Computed values

| formula | system | functional | remark | core-level Mo 3d5/2 binding energy (from the Fermi level, calibrated to one measured line) [eV] | core-level Mo 3d5/2 binding-energy shift (relative to the substrate's own line) [eV] |
|---|---|---|---|---|---|
| bare Mo(110) | surface Mo atom (bonded to 10 Mo, and to C and O of the adsorbate; 0.1 Å above the adsorbate-free surface's top heavy atom) beside reacted COS (split into CO (on Mo) and S (on Mo)), coverage 0.89 per nm² | RPBE ΔSCF on r²SCAN+rVV10 geometries | its lab check passed, but had no case like this; other products may be lower | 227.82 | -0.08 |